Within HSE06 on r2SCAN geometries, an In atom (bonded to 6 O at 2.12 to 2.29 Å) in low-density amorphous InGaZnO₄ (5.24 g/cm³) (melt-quench model no. 7, without defects) (remark: such values missed their lab check, which had only other elements; a learned potential made the glass) is found to have a ¹¹⁵In quadrupole coupling C_Q (eQV_zz/h) of 189 MHz.